DFT results

HSE06 run on fluorine-decorated oxygen vacancy close to the a-Al₂O₃/bixbyite-In₂O₃(001) interface, in the amorphous Al₂O₃, 0.0 Å away from interface 2 (remark: one site in one model; includes a wider rearrangement of the stack; a lower structure may be missing; not checked against measurements) finished: binding energy (positive if bound) relative to interstitial F 5.2 Å into the amorphous Al2O3 (Fermi level at the VBM of bixbyite In2O3) = 2.46 eV, binding energy (positive if bound) relative to interstitial F 5.2 Å into the amorphous Al2O3 (Fermi level at mid-gap of bixbyite In2O3) = 2.46 eV, binding energy (positive if bound) relative to interstitial F 5.2 Å into the amorphous Al2O3 (Fermi level at the CBM of bixbyite In2O3) = 2.46 eV